First-principles data

Q: What does MACE-MPA-0 (machine-learned potential) give for a neutral Te vacancy (next to 4 Cd) in Cd3Hg2Se2Te3 (Cm) (30-atom cell, from the pure elements)?
A: The formation enthalpy is 2.45 eV.